| Crystal | Symmetry | Case | Theory | Remark | Result |
|---|---|---|---|---|---|
| HfPdTe4 | #10 | - | LDA | - | DOS near EF (about ±0.2 eV) 0.505 states/eV per atom |
| CsAuCuCl3 | #40 | - | WC | - | computed minimum direct band gap 0.989 eV |
| VZrGe2 | #65 | at 5 GPa | PBEsol | - | DOS near EF (about ±0.2 eV) 0.665 states/eV per atom; mean Fermi velocity ⟨vF⟩ 3.162 10⁵ m/s |
| ordered Ge0.25Si0.75O2 | #71 | uniaxial strain ∥ [010]: -4.5% | PET-OMat-S (machine-learned potential) | - | cell volume per atom 8.2 A^3/atom |
| NaLaTi2O6 | Imm2 | - | LAK | doubtful: it includes the strain energy of another functional's geometry | formation energy -3.40 eV atom⁻¹ |
| Co2Au2In3Al3 | #6 | +2.4% biaxial strain parallel to (001) | LDA | - | DOS near EF (about ±0.2 eV) 0.334 states/eV per atom; ΔE vs. the undeformed cell 10.23 meV atom⁻¹; half-trace of the in-plane stress tensor (compression negative) 4.125 GPa |
| ordered InP0.5Sb0.5 | #160 | at 8 GPa | r2SCAN+D3(BJ) | - | cell volume per atom 26.7 A^3/atom |
| Sc3InAl3N7 | #107 | sheared by +6.75% between the [110] and [001] axes | PBEsol | - | computed minimum direct band gap 0.253 eV |
| ZrTiN2 | P4/mmm | -0.5% biaxial strain in the (110) plane | PBEsol | - | cell volume per atom 10.6 A^3/atom |
| Y2Sc4InN7 | #107 | - | MACE-MPA-0+D3(BJ) (machine-learned potential) | - | elastic modulus C44 139.7 GPa; VRH Poisson's ratio 0.201; isotropic aggregate VP 8.231 km/s; isotropic aggregate VS 5.034 km/s; θD from elastic constants 713.7 K |
| LiCuBr2 | - | free-standing 2D crystal | HSE06+D3(BJ) | - | ionization potential 6.77 eV |
| LiCrS2 | #164 | - | PBEsol | not the ground state | net spin moment 0.75 Bohr magnetons per atom |